splitting of chemisorbed CHNH into adsorbed CNH and a hydrogen adatom on Si-terminated NiSi2(111) by RPBE//rev-vdW-DF2 -> activation energy from the adsorbed reactant 1.10 eV
reaction cyclo[C(CH3)CH2CH2CHCH]* → MeCpH* + H* on Rh(111), MeCpH: 1-methylcyclopentadiene by rev-vdW-DF2 (remark: this method missed its lab check; the saddle is mainly another motion than the bond's breaking) -> activation energy from the adsorbed reactant 0.37 eV
SiCl2* dissociation to SiCl* + Cl* over Si-precovered, Si-terminated CoSi2(111) (16.1 adatoms/nm²), periodic surface cell of 1.12 square nanometres by optB88-vdW//rev-vdW-DF2 (remark: the same calculation in rev-vdW-DF2 missed its lab check on clean surfaces' barriers) -> activation energy from the adsorbed reactant 0.56 eV, activation barrier for the back reaction starting from separately adsorbed products 0.74 eV, apparent activation energy relative to the gas-phase reactant -1.13 eV, transition-state destabilisation relative to the clean surface, both energies referenced to the gas (positive = less stable) 0.32 eV
surface reaction C2H2* → CHC* + H* on the Al-terminated γ-TiAl(110) surface by optB88-vdW//rev-vdW-DF2 (remark: the same calculation in rev-vdW-DF2 missed its lab check) -> activation energy from the adsorbed reactant 0.54 eV, apparent activation energy relative to the gas-phase reactant -2.06 eV
the reaction cyclo[C(CH2CH3)CH2CH2CH2CHCH]* → cyclo[C(CH2CH3)CH2CH2CHCHCH]* + H* on Ru(0001) by optB88-vdW//rev-vdW-DF2 (remark: the same calculation in rev-vdW-DF2 missed its lab check) -> activation energy from the adsorbed reactant 0.63 eV
the reaction AlH2(dmap)* → AlH(dmap)* + H* on Cu(111), dmap: 1-dimethylamino-2-propoxide by optB88-vdW//rev-vdW-DF2 (remark: the same calculation in rev-vdW-DF2 missed its lab check) -> activation energy from the adsorbed reactant 0.04 eV, apparent activation energy relative to the gas-phase reactant -1.58 eV
the reaction CC(O)CHCO* → CHC(C)O* + CO* on Mo(111) by rev-vdW-DF2 (remark: this method missed its lab check) -> activation energy from the adsorbed reactant 0.75 eV
SiHN(C(CH3)(NCH(CH3)2))(CH(CH3)2)* → iPr-amd* + SiH* on the Co/Si-terminated CoSi(100) surface, iPr-amd: N,N'-diisopropylacetamidinate by RPBE//rev-vdW-DF2 -> activation energy from the adsorbed reactant 0.10 eV
dissociation of adsorbed CNH into adsorbed CN and an adsorbed H atom on Ni-terminated δ-Ni2Si(100) (axes b < a < c) by rev-vdW-DF2 (remark: this method missed its lab check) -> activation energy from the adsorbed reactant 0.89 eV
TiI4* decomposition to TiI3* + I* on the Si termination of C49-TiSi2(021) in the a < c < b cell setting by r2SCAN+rVV10//rev-vdW-DF2 (remark: the same calculation in rev-vdW-DF2 missed its lab check; the surface itself rearranges; the saddle has no imaginary mode on a rigid slab; it probably has a faster way to split) -> activation energy from the adsorbed reactant 0.08 eV
dissociation step *CH3N(C)CH2C → *CH3NC + *CH2C on the (110) facet of CoAl terminated by both Al and Co by r2SCAN+rVV10//rev-vdW-DF2 (remark: the same calculation in rev-vdW-DF2 missed its lab check; the energy of spin polarization is rev-vdW-DF2's; the slab's lower magnetic state isn't used) -> activation energy from the adsorbed reactant 1.17 eV
splitting of chemisorbed CH3NH2 into adsorbed CH2NH2 and a hydrogen adatom on Si-terminated NbSi2(10-12) by r2SCAN+rVV10//rev-vdW-DF2 (remark: the same calculation in rev-vdW-DF2 missed its lab check; the surface itself rearranges) -> activation energy from the adsorbed reactant 1.52 eV
SiO* dissociation to O* and Si* on the Al-terminated RuAl(100) surface by r2SCAN+rVV10//rev-vdW-DF2 (remark: the same calculation in rev-vdW-DF2 missed its lab check) -> activation energy from the adsorbed reactant 1.11 eV, apparent activation energy relative to the gas-phase reactant -1.57 eV
elementary step Ni(CH2CHCH2)2* → Ni(CH2CHCH2)(CH2CHCH)* + H* at the Ni/Si-terminated (111) surface of NiSi by RPBE//rev-vdW-DF2 -> activation energy from the adsorbed reactant 1.26 eV, apparent activation energy relative to the gas-phase reactant -0.53 eV
reaction C2H2* → 2 CH* on Si-terminated tetragonal WSi2(112) by rev-vdW-DF2 (remark: this method missed its lab check; the surface itself rearranges) -> activation energy from the adsorbed reactant 0.96 eV, apparent activation energy relative to the gas-phase reactant -1.31 eV
dissociation step *CH3NC(CH3)(O)NCH3 → *CH3NC(CH3)O + *CH3N on the (111) facet of Ir by r2SCAN+rVV10//rev-vdW-DF2 (remark: the same calculation in rev-vdW-DF2 missed its lab check) -> activation energy from the adsorbed reactant 0.34 eV